We ran DFT (r2SCAN) on the (100) surface plane of Zr$_{2}$Al$_{3}$ (Fdd2) (t$_{film}$ = 11.9 Å) and found that its WF is 3.83 eV. We ran r²SCAN+D3(BJ) on a freestanding sheet of UO$_{2}$Br (Cmcm) (1L) and found that its cleavage energy E$_{cl}$ is 0.22 J/m^2. We ran rev-vdW-DF2 on the (001) surface plane of SiSn (Fmmm) (film thickness: 5.5 Å, termination: H) and found that its electron affinity is 4.15 eV. When Ga replacing Al (site 3 of 6) in Al$_{4}$As$_{3}$Sb (Cm) (sublattice concentration 1/24) is calculated with SCAN0, the computed largest gap near E$_{F}$ is 2.423 eV and the computed gap between the highest occupied and lowest unoccupied levels is 2.423 eV. We ran mBEEF on V4Mo2MnFe (Pmm2) (remark: doubtful: the average over energy may be far from the value at the Fermi level itself, and can even change the other way) and found that its density of electronic states g(E) within roughly 0.4 eV on either side of the Fermi level is 0.586 states/eV per atom. We ran DFT (PBEsol) on the (001) surface plane of WGe$_{2}$ (Pnma) (t$_{film}$ = 4.3 Å) and found that its density of electronic states g(E) within roughly 0.2 eV on either side of the Fermi level is 0.696 states/eV per atom. We ran HSE03+SOC on Bi replacing As (site 4 of 6) in In$_{3}$Ga$_{2}$AlAs$_{6}$ (Pm) (sublattice concentration 1/24) and found that its computed gap between the highest occupied and lowest unoccupied levels is 0.146 eV. We ran DFT (PBEsol) on a neutral Te vacancy (site 2 of 2) in a sheet of Mo$_{5}$Se$_{8}$Te$_{2}$ (calculated in a cell of 30 atoms) (remark: doubtful) and found that its electron affinity is 4.34 eV. We ran HSE12s on the (0001) surface of RhZn2Ga (P63/mmc) (15.8 Å film) (remark: doubtful: it includes the strain energy of another functional's geometry) and found that its surface energy is 1.15 J/m^2. When a (001) film of Y2Pt6Al (about 12 Å thick (on the ordered crystal's own axes), with Au for the outermost Pt) is calculated with DFT (PBEsol) (remark: doubtful), the density of electronic states g(E) within roughly 0.2 eV on either side of the Fermi level is 0.486 states/eV per atom. When the (101) surface plane of CrCuAl (P4/nmm) (t$_{film}$ = 8.3 Å) is calculated with DFT (PBEsol), the surface energy is 2.43 J/m^2. We ran HSE06+BSE on a freestanding sheet of h-BN (P6$_{3}$/mmc) (1L) and found that its lowest direct exciton binding energy is 2.022 eV and its excitation energy of the lowest-lying bright excitonic state is 3.596 eV.